DFT-PBEsol gives Sr2MoCdO6 (Fm-3m) a Poisson's ratio νH in the Hill approximation of 0.385, a longitudinal sound speed in the polycrystalline material of 5.589 km s⁻¹, a polycrystalline transverse sound velocity of 2.414 km s⁻¹ and a Debye temperature (elastic) of 339.4 K.
DFT-r2SCAN gives RbKZnSe (F-43m) (using the RbKZnTe cell parameters) a Poisson's ratio νH in the Hill approximation of 0.263, a longitudinal sound speed in the polycrystalline material of 2.315 km s⁻¹, a polycrystalline transverse sound velocity of 1.314 km s⁻¹ and a Debye temperature (elastic) of 130.2 K.
DFT-HSE06 gives Ba6ZrO8 (Fm-3m) a Poisson's ratio νH in the Hill approximation of 0.276, a longitudinal sound speed in the polycrystalline material of 4.942 km s⁻¹, a polycrystalline transverse sound velocity of 2.748 km s⁻¹ and a Debye temperature (elastic) of 332.0 K.
DFT-PBEsol predicts that TiTa15 (Pm-3m) has a Poisson's ratio νH in the Hill approximation of 0.362, a longitudinal sound speed in the polycrystalline material of 4.155 km s⁻¹, a polycrystalline transverse sound velocity of 1.931 km s⁻¹ and a Debye temperature (elastic) of 248.9 K.
DFT-HSE06 gives Sr2ZrTaO6 (Fm-3m) a Poisson's ratio νH in the Hill approximation of 0.301, a longitudinal sound speed in the polycrystalline material of 6.672 km s⁻¹, a polycrystalline transverse sound velocity of 3.562 km s⁻¹ and a Debye temperature (elastic) of 496.4 K.
DFT-r2SCAN gives MgNbFeAl (F-43m) a Poisson's ratio νH in the Hill approximation of 0.304, a longitudinal sound speed in the polycrystalline material of 6.462 km s⁻¹, a polycrystalline transverse sound velocity of 3.427 km s⁻¹ and a Debye temperature (elastic) of 468.9 K.
DFT-HSE06 predicts that LaCdIn5 (P4/mmm) has a Poisson's ratio νH in the Hill approximation of 0.318, a longitudinal sound speed in the polycrystalline material of 3.206 km s⁻¹, a polycrystalline transverse sound velocity of 1.657 km s⁻¹ and a Debye temperature (elastic) of 183.4 K.
DFT (LDA) predicts that NaCrSe2 (P-3m1) has a Poisson's ratio νH in the Hill approximation of 0.261, a longitudinal sound speed in the polycrystalline material of 4.558 km s⁻¹, a polycrystalline transverse sound velocity of 2.592 km s⁻¹ and a Debye temperature (elastic) of 319.1 K.
DFT-PBEsol gives Ti2MoPt (P4/mmm) a Poisson's ratio νH in the Hill approximation of 0.370, a longitudinal sound speed in the polycrystalline material of 5.135 km s⁻¹, a polycrystalline transverse sound velocity of 2.330 km s⁻¹ and a Debye temperature (elastic) of 315.5 K.
DFT-r2SCAN gives Ta7Co (Pm-3) a Poisson's ratio νH in the Hill approximation of 0.329, a longitudinal sound speed in the polycrystalline material of 4.473 km s⁻¹, a polycrystalline transverse sound velocity of 2.257 km s⁻¹ and a Debye temperature (elastic) of 291.1 K.
DFT-PBEsol gives VMn2 (Fd-3m) a Poisson's ratio νH in the Hill approximation of 0.353, a longitudinal sound speed in the polycrystalline material of 7.068 km s⁻¹, a polycrystalline transverse sound velocity of 3.365 km s⁻¹ and a Debye temperature (elastic) of 500.6 K.
DFT-PBEsol gives IrSe2 (Pa-3) a Poisson's ratio νH in the Hill approximation of 0.309, a longitudinal sound speed in the polycrystalline material of 4.759 km s⁻¹, a polycrystalline transverse sound velocity of 2.501 km s⁻¹ and a Debye temperature (elastic) of 317.2 K.
DFT-r2SCAN predicts that La6YSe8 (Fm-3m) has a Poisson's ratio νH in the Hill approximation of 0.268, a longitudinal sound speed in the polycrystalline material of 4.336 km s⁻¹, a polycrystalline transverse sound velocity of 2.442 km s⁻¹ and a Debye temperature (elastic) of 260.7 K.
rVV10+U predicts that cubic ZrO2 (Fm-3m) has a Poisson's ratio νH in the Hill approximation of 0.310, a longitudinal sound speed in the polycrystalline material of 7.863 km s⁻¹, a polycrystalline transverse sound velocity of 4.128 km s⁻¹ and a Debye temperature (elastic) of 612.0 K. In experiments on it, the Poisson's ratio is 0.31 (cubic, 298 K). In experiments on ZrO2 (phase not stated), the longitudinal speed of sound is 7020 m/s (ceramic, sample density 5.70 g/cm3) and the transverse speed of sound is 3660 m/s, or 3.66 km/s (ceramic, sample density 5.70 g/cm3).
DFT-PBEsol gives LuCu6O8 (Fm-3m) a Poisson's ratio νH in the Hill approximation of 0.375, a longitudinal sound speed in the polycrystalline material of 5.803 km s⁻¹, a polycrystalline transverse sound velocity of 2.593 km s⁻¹ and a Debye temperature (elastic) of 372.5 K.
DFT-PBEsol predicts that Mg4La4CdHg3In4 (P-43m) (using the Mg4La4Zn3CdIn4 cell parameters) has a Poisson's ratio νH in the Hill approximation of 0.380, a longitudinal sound speed in the polycrystalline material of 3.428 km s⁻¹, a polycrystalline transverse sound velocity of 1.510 km s⁻¹ and a Debye temperature (elastic) of 175.8 K.